BEEF-vdW on rescaled rev-vdW-DF2 geometries gives Ta in place of one Ti atom 4.2 Å below the TiN(100) surface (remark: the same calculation in rev-vdW-DF2 missed its lab check on pure metals; run without spin, though it may be magnetic) a substitution energy (Ta taken from solid Ta, Ti returned to solid Ti) of 1.55 eV. BEEF-vdW on rescaled rev-vdW-DF2 geometries predicts that Zr in place of one W atom 3.1 Å below the Si-terminated tetragonal WSi2(112) surface (remark: the same calculation in rev-vdW-DF2 missed its lab check on pure metals) has a substitution energy (Zr taken from solid Zr, W returned to solid W) of 0.06 eV and a segregation energy (from the like site 5.1 Å deep, negative if this site is favored) of -0.35 eV. BEEF-vdW on rescaled rev-vdW-DF2 geometries predicts that one silver atom incorporated on the aluminum sublattice in the outermost plane of the aluminum-terminated (100) face of NiAl (remark: the same calculation in rev-vdW-DF2 missed its lab check on pure metals; the clean slab may be magnetic) has a substitution energy (Ag taken from solid Ag, Al returned to solid Al) of 0.04 eV. RPBE on rescaled rev-vdW-DF2 geometries gives a single Nb-for-Mo substitution 1.7 Å deep in the Si-terminated (10-11) slab of hexagonal MoSi2 (remark: the same calculation in rev-vdW-DF2 missed its lab check on pure metals) a substitution energy (Nb taken from solid Nb, Mo returned to solid Mo) of -0.31 eV and a segregation energy (from the like site 4.6 Å deep, negative if this site is favored) of -0.16 eV.